Calculated properties

Formula & Symmetry & System & Method & Remark & Result \\
\hline
yttrium aluminum garnet (Y$_{3}$Al$_{5}$O$_{12}$) & - & interstitial Fe atom (Fe$_{\mathrm{i}}$) & DFT-r2SCAN & a lower state may be missing & unpaired electron count at charge +3 5; unpaired electron count at charge +2 4; unpaired electron count at charge +1 3; unpaired electron count at charge 0 0.0; unpaired electron count at charge -1 1; Fe local moment for q = +3 (PAW sphere) 3.97 Bohr magnetons \\
InAl$_{3}$As$_{4}$ & P$\bar{4}$3m & interstitial W atom (W$_{\mathrm{i}}$), ordered alloy & DFT-r2SCAN & the spin is unsure; a lower state may be missing & unpaired electron count at charge +3 3; unpaired electron count at charge +2 2; unpaired electron count at charge +1 1; unpaired electron count at charge 0 0.0; W local moment for q = +3 (PAW sphere) 2.13 Bohr magnetons; W local moment for q = +2 (PAW sphere) 1.41 Bohr magnetons \\
Ga$_{7}$AlAs$_{8}$ & F$\bar{4}$3m & interstitial W atom (W$_{\mathrm{i}}$), ordered alloy & DFT-r2SCAN & the spin is unsure; a lower state may be missing & unpaired electron count at charge +2 2; unpaired electron count at charge +1 1; unpaired electron count at charge 0 0.0; W local moment for q = +2 (PAW sphere) 1.34 Bohr magnetons; W local moment for q = +1 (PAW sphere) 0.65 Bohr magnetons \\
HfSiO$_{4}$ & I4$_{1}$/amd & interstitial N atom (N$_{\mathrm{i}}$) & DFT-r2SCAN & the spin is unsure; a lower state may be missing & unpaired electron count at charge -3 0.0 \\
zinc-blende ZnS & - & Ge-for-Zn substitution (Ge$_{\mathrm{Zn}}$) & DFT-r2SCAN & - & unpaired electron count at charge +2 0.0; unpaired electron count at charge +1 1; unpaired electron count at charge 0 0.0; Ge local moment for q = +1 (PAW sphere) 0.19 Bohr magnetons \\
Al4Sb3As & P-43m & interstitial W, an ordered alloy & r2SCAN+rVV10 & the spin is unsure; a lower state may be missing & unpaired electron count at charge +2 2; unpaired electron count at charge +1 1; unpaired electron count at charge 0 0.0; W local moment for q = +2 (PAW sphere) 1.43 Bohr magnetons; W local moment for q = +1 (PAW sphere) 0.73 Bohr magnetons \\
MgZn$_{7}$Se$_{8}$ & F$\bar{4}$3m & interstitial Cr atom (Cr$_{\mathrm{i}}$), ordered alloy & DFT-r2SCAN & a lower state may be missing & unpaired electron count at charge +2 4; unpaired electron count at charge +1 5; Cr local moment for q = +2 (PAW sphere) 3.41 Bohr magnetons; Cr local moment for q = +1 (PAW sphere) 3.71 Bohr magnetons \\